Calculated properties

## AgMnInS₃ (P1), +2% isotropic strain within the (001) plane
DFT-LDA results
largest single-site spin moment (m_max): 3.889 Bohr magnetons

## Li₃NbO₄ (I4̄2m)
GAM results
ΔEf: -2.1 eV atom⁻¹

## Zn₃GaAlO₆ (R3m)
r²SCAN results
calculated minimum direct band gap: 1.893 eV

## Nb₃CuRh₂ (C2/m)
PET-OMat-S (machine-learned potential) results
ΔEf: -0.2 eV atom⁻¹

## Cs3AuI2 (I4/mmm)
HSE results
frequency of the lowest Γ-point optical mode (negative values denote imaginary frequencies): 16.80 cm-1

## SrCa₃Pt₆Cu₂ (R3m)
r²SCAN+SOC results
remark: doubtful: it includes the strain energy of another functional's geometry
ΔEf: -0.8 eV atom⁻¹

## CuPS₃ (P4₂/mnm), at 2 gigapascals
r²SCAN+D4 results
mean atomic volume: 19 A^3/atom

## CsCa₄As₃ (P4/mmm)
PET-OMAD-S (machine-learned potential) results
remark: without LO-TO splitting
highest phonon wavenumber at q = 0 (without LO–TO splitting): 238 cm-1

## CdPbTe2 (R3m)
BEEF-vdW results
electron band mass: 0.20 m_0

## CuScCl4 (I-4)
vdW-DF-cx results
remark: doubtful
hole eff. mass (directional harmonic avg.): 5.210 m_0

## TiNbMoZn (P4mm)
GGA-PBEsol results
single-crystal elastic constant C13: 116.9 GPa
single-crystal elastic constant C33: 227.9 GPa
single-crystal elastic constant C44: 44.60 GPa
direction-averaged Drude plasma frequency: 4.355 eV
ωp (basal plane): 4.430 eV
unscreened plasma frequency along c: 4.202 eV

## TiAl₂Si (I4/mmm)
HSE results
frequency of the lowest Γ-point optical mode (negative values denote imaginary frequencies): 206.7 cm-1